At the PBE level, the (001) tetragonal Rh2CsAsP surface [I4mm] shows a surface energy σ of 0.24 J/m^2.
At the VASP (PBEsol with hybrid band edges) level, MgTe grown in a hydrogen ambient (10^0 bar, 300 °C, anion share 0.31) with Na at a doping level of 10^19.4 cm⁻³ shows a log10(compensating charge concentration [cm^-3]) of 17.38 and a supersaturation of the dopant of 0.150 eV.
According to our DFT code (r2SCAN), GaN grown in a hydrogen ambient (10^0 bar, 1250 °C, anion share 1) with Mg at a doping level of 10^17.6 cm⁻³ (remark: hydrogen from H2 or its compound with the anion, whichever gives it the lower chemical potential) has an EF (T = 300 K) of 0.188 eV.
According to r2SCAN+rVV10, monoclinic BeGa2I4 (beryllium gallium iodide) [P2_1] has a ρ_calc of 4.63 g/cm³, a formation energy with respect to competing phases of 62 meV/atom and an atomization energy per atom of 2.68 eV/atom.
At the HSE (33% exact exchange) defect energies in mass action level, ZnTe, doped with 10^20.6 cm⁻³ Li, grown at 1000 °C with anion share 1 (remark: in holes, at the solubility limit) shows a base-10 logarithm of the doping limit per cm³ of 19.73.
According to r²SCAN, hexagonal Zr3Nb2Ge3 (zirconium niobium germanide) [P6_3/mcm] has a heat of formation of -0.80 eV/atom.
According to r2SCAN+U, tetragonal Ba2CuFeO5 (barium copper iron oxide) [P4/mmm] has a total magnetic moment per atom of 0.00 μ_B/atom.
At the DFT code (PBE, 216 sites) level, diamond NV⁻ (2 side Ge atoms, strain ε = (−2, +2, +2)%) shows a D_ZFS of 2623 MHz and a carbon-13 dipolar hyperfine constant b at the C1 site of 24.0 MHz.
At the r²SCAN level, the (100) surface of cubic Ba2PtTiO6 (barium platinum titanium oxide) [Fm-3m] (remark: may be polar) shows a surface energy σ of 1.29 J/m^2.
At the PBE level, cubic CuZnAs (copper zinc arsenide) [F-43m] shows a total magnetic moment per atom of 0.00 μ_B/atom.
According to PBE, the (101) tetragonal intermetallic Ba2Bi surface [I4/mmm] has a surface energy σ of 0.37 J/m^2.
At the r2SCAN+rVV10 level, orthorhombic ThSc2ZrSb2 (thorium scandium zirconium antimonide) [P222_1] shows a ρ_calc of 7.18 g/cm³, an atomization energy per atom of 5.17 eV/atom and a DOS(EF) of 0.459 per eV per atom.